Calculated properties

- wurtzite-stannite Cu2MgS4Si: phonons at Γ and the response to a field (r2SCAN) static permittivity, as AMSET was given it 8.0, polar phonon's effective energy 46 meV
- Al2Na2O12P2S (Cc), element: P: BSE on r2SCAN depth of the P K edge's first peak under the conduction band by the Bethe-Salpeter equation 0.9 eV, linear dichroism of the P K edge 0.29 Mb
- A15 GeV3 (Pm-3n): r2SCAN width of the hyperbolic range of photon energy 0.00 eV, chroma C* 1, lightness L* 82, redness a* 1, yellowness b* 1, least plasma energy over polarisations 3.53 eV
- ordered Ga0.2Al0.8Sb (Imm2): r2SCAN lattice thermal conductivity along a at 300 K by the Boltzmann equation in r2SCAN 43.27 W/(m K), lattice thermal conductivity along b at 300 K by the Boltzmann equation in r2SCAN 32.84 W/(m K), lattice thermal conductivity along c at 300 K by the Boltzmann equation in r2SCAN 37.73 W/(m K), free path beyond which half of the heat is carried at 300 K by the Boltzmann equation in r2SCAN 678.0 nm, mean lattice thermal conductivity with one isotope of each element at 300 K by the Boltzmann equation in r2SCAN 38.79 W/(m K), share of the heat-carrying phonons' scattering that is by four-phonon collisions at 300 K by the Boltzmann equation in r2SCAN 15.2 %
- CsCl-type AlOs: r2SCAN net magnetic moment 0.00 μB/atom
- Be2CuGaTe4 (I-4), temperature: 300: r2SCAN lattice thermal conductivity along c at 300 K by the Boltzmann equation in r2SCAN 16.95 W/(m K)
- P2Rh2Sr (I4/mmm): r2SCAN, with independent particles film's extinction coefficient k at 365 nm 1.87, film's refractive index n at 365 nm 2.39
- C2Ta2Zr (Immm), (103) surface plane: r2SCAN work function 3.87 eV
- Cd2InLiTe4 (I-42m): Boltzmann equation in r2SCAN+rVV10 share of the lattice thermal conductivity that is tunnelling between modes at 300 K by the Boltzmann equation in r2SCAN 1.79 %, ratio of the best direction's lattice thermal conductivity to the worst's at 300 K by the Boltzmann equation in r2SCAN 1.05, lattice thermal conductivity in its worst direction at 300 K by the Boltzmann equation in r2SCAN 3.48 W/(m K), mean width of the phonons, as a share of their frequency, at 300 K by the Boltzmann equation in r2SCAN 1.88 %, mean lattice thermal conductivity at 300 K by the Boltzmann equation in r2SCAN 3.54 W/(m K)
- InPd2Sm2 (P4/mbm): r2SCAN phonon-limited resistivity at 300 K 39.5 μΩ cm
- CoNb4P (P4/mcc): r2SCAN density 8.18 g/cm³, energy above competing phases 76 meV/atom, cohesive energy 6.07 eV/atom, states at Fermi level 0.76 per eV per atom; vs measured: density 8.2 g/cm³ (Nb4CoSi type, X-ray density, X-ray diffraction)
- scheelite-type CaO4W: r2SCAN formation energy -2.88 eV/atom; vs measured: formation enthalpy -392.5 kcal/mol (298 K)
- Bi2OSe2 (P4/nmm), temperature: 600, carriers: electrons, doping: 19: r2SCAN ratio of the best axis's peak power factor with electrons at 600 K by AMSET to the worst axis's at that doping 350.1, peak figure of merit with electrons at 600 K for an assumed lattice 0.68, electrons' deformation potential 5.4 eV, electronic permittivity, as AMSET was given it 16.7
- ordered AlSb0.5P0.5 (I-42d): AMSET without the carriers' screening of phonons (r2SCAN's bands fitted to HSE06's, with spin-orbit coupling) Seebeck coefficient with 10¹⁹ electrons per cm³ at 600 K by AMSET -353 μV/K, rate at which polar phonons scatter electrons in the pure crystal at 600 K 30.9 per ps, ratio of the best axis's peak power factor with electrons at 600 K by AMSET to the worst axis's at that doping 1.6
- OV (Pmmn), transition: Néel: r2SCAN+U fit to orders, Monte Carlo Néel temperature by the fit to orders 734 K
- Cu2MnS3 (Fdd2): r2SCAN formation energy -0.56 eV/atom